First-principles data

Formula & System & Theory & Remark & E$_B$(Ru 3d5/2) − E$_B$(substrate Ru 3d5/2) [eV] & Ru 3d5/2 core-level shift excluding final-state screening, relative to the same line of the substrate [eV] & Final-state component of the Ru 3d5/2 CLS (referenced to the substrate line) [eV] \\
\hline
clean RuAl(110) & surface Ru atom (bonded to 6 Al and 4 Ru, and to O of the adsorbate; level with the adsorbate-free surface's top heavy atom) beside intact adsorbed Si(OEt)4, coverage 1.00 per nm² & r²SCAN ΔSCF on r²SCAN+rVV10 geometries & its lab check passed, but had no case like this; at best metastable, as a reacted form is lower & 0.05 & 0.14 & -0.09 \\